| Crystal | Case | Theory | Al-As bond distance (bond to the leaving group) [Å] |
|---|---|---|---|
| intermediate in the aqueous cleavage of the Al-As bond of AlCl2(H2O)-AsH2 (a cluster model of AlAs) by water | 3 further explicit waters, in pure water, hydrolysis; at this point: with the bond whole and no new group other than water on the metal | B3LYP-D4/C-PCM | 2.943 |